- Ti2Cr2C3 (C2/m), (110) surface, 11.3 Å film: HSE12s electronic DOS in a window of about ±0.2 eV centered on the Fermi energy 0.385 states/eV per atom